SnH$_5$C$_2$PO$_3$ (No. 9)
functional: r2SCAN and r2SCAN+rVV10
highest polar LO phonon frequency: 3101 cm-1

SnBa$_2$OF$_6$ (No. 9)
functional: r2SCAN
remark: signs depend on the cell's orientation
Pockels coefficient r$_{13}$: -0.40 pm/V
Pockels coefficient r$_{42}$: 0.28 pm/V
Pockels coefficient r$_{53}$: 0.25 pm/V
Pockels coefficient r$_{11}$: -0.05 pm/V

ScBiO$_3$ (No. 148)
functional: r2SCAN
phonon free energy F$_{ph}$(50 K): 53 meV/atom
phonon free energy F$_{ph}$(100 K): 51 meV/atom
phonon free energy F$_{ph}$(200 K): 39 meV/atom
phonon free energy F$_{ph}$(298 K): 18 meV/atom
phonon free energy F$_{ph}$(600 K): -83 meV/atom
phonon free energy F$_{ph}$(1000 K): -275 meV/atom

chalcopyrite InGaP2 (I-42d)
functional: r2SCAN
elastic stiffness constant C$_{11}$: 119 GPa
elastic stiffness constant C$_{12}$: 57.3 GPa
elastic stiffness constant C$_{13}$: 57.6 GPa
elastic stiffness constant C$_{33}$: 115 GPa
elastic stiffness constant C$_{44}$: 57.6 GPa
elastic stiffness constant C$_{66}$: 57.5 GPa

Fe$_2$Si (No. 164)
functional: r2SCAN
average linear thermal expansion coefficient at 1000 K: 13.2 ppm/°C
average linear thermal expansion coefficient at 1300 K: 13.5 ppm/°C

Heusler VCo$_2$Si
functional: PBEsol
current-weighted MFP at 300 K: 1.9 nm
spin polarisation of the current towards the majority spin: 69 %

Cr5Ge3 (I4/mcm)
functional: r2SCAN
average second-order on-site IFC of Cr atoms: 95 N/m
average second-order on-site IFC of Ge atoms: 134 N/m

apatite-type Os$_3$Ba$_5$O$_{15}$Cl
functional: r2SCAN and HSE06
remark: signs depend on the cell's orientation
e15 coefficient: -0.19 C/m2
e31 coefficient: 0.05 C/m2
e33 coefficient: -0.23 C/m2

Ba2HfZrS6 (Fm-3m)
functional: r2SCAN+rVV10
remark: has imaginary modes
min. phonon freq. (imag. as negative): -97 cm-1
phonon cut-off frequency ν$_{max}$: 471 cm-1

PbSbF$_7$ (No. 2), electrons as charge carriers
functional: HSE06 + spin-orbit coupling
absolute Seebeck coefficient S(T = 300 K) at doping level N = 1e+18 cm⁻³: -520 uV/K
absolute Seebeck coefficient S(T = 300 K) at doping level N = 1e+19 cm⁻³: -324 uV/K
absolute Seebeck coefficient S(T = 300 K) at doping level N = 1e+20 cm⁻³: -149 uV/K
absolute Seebeck coefficient S(T = 300 K) at doping level N = 1e+21 cm⁻³: -36 uV/K

VB$_2$O$_4$ (No. 15), at 300 kelvin
functional: r2SCAN+U
frequency ω at which the normalized cumulative κ$_L$ reaches 50%: 137 cm-1
frequency ω at which the normalized cumulative κ$_L$ reaches 90%: 332 cm-1

AgHfO(AsO4) (C2/c)
functional: r2SCAN
formation energy relative to the convex hull: 22 meV/atom
atomization energy per atom: 5.34 eV per atom
ρ$_{calc}$: 6.63 g/cm^3
formation enthalpy with spin-orbit coupling: -2.052 eV per atom

Ba2Ti7O16 (R-3), electrons
functional: r2SCAN + spin-orbit coupling
remark: The electrons are so heavy that they may hop rather than move in bands, which the calculation assumes
absolute Seebeck coefficient S(T = 600 K) at doping level N = 1e+18 cm⁻³: -858 uV/K
absolute Seebeck coefficient S(T = 600 K) at doping level N = 1e+19 cm⁻³: -659 uV/K
absolute Seebeck coefficient S(T = 600 K) at doping level N = 1e+20 cm⁻³: -461 uV/K
absolute Seebeck coefficient S(T = 600 K) at doping level N = 1e+21 cm⁻³: -261 uV/K

MnZrSi (No. 62)
functional: r2SCAN
dω/dP of the highest-frequency phonon: 4.5 cm-1/GPa
Grueneisen coefficient of the highest-lying vibrational mode: 1.49
γ$_{min}$ for phonon modes with ω ≥ 50 cm-1: 0.2
bulk modulus of elasticity: 127 GPa

DyNaS$_2$ (No. 166)
functional: r2SCAN
frequency of the strongest IR mode: 186 cm-1
absolute infrared intensity of the most intense band: 1149 km/mol
total IR intensity: 1500 km/mol
highest polar LO phonon frequency: 312 cm-1

GaMnNd$_3$S$_7$ (No. 173)
functional: r2SCAN
nearest-neighbour Ga–S distance: 2.24 Å
nearest-neighbour Mn–S distance: 2.53 Å
nearest-neighbour Nd–S distance: 2.84 Å